Crystal, Space group, System, Theory, Remark, a_iso(²⁷Al) [MHz], Axial hyperfine coupling constant b of ²⁷Al with A∥ = a + 2b [MHz]
corundum (Al2O3), -, "substitutional C impurity at the Al site complexed with interstitial O (C_Al–O_i), charge +2, spin 1/2, about C1 symmetry, nucleus: Al with 6 O at 1.85 to 1.99 Å, 1.86 Å from the atom with the most spin", r2SCAN on HSE06 geometries, the isotropic part lacks core polarization, -19.4, 1.28
wurtzite AlN, P63mc, "O on N's site next to a vacancy of Al, charge +1, spin 3/2, about Cs symmetry, nucleus: Al with 4 N at 1.87 to 1.89 Å, 1.89 Å from the atom with the most spin", r2SCAN on HSE06 geometries, a state with opposed spins is lower; the ground state is unsure; the isotropic part lacks core polarization, -9.92, 0.28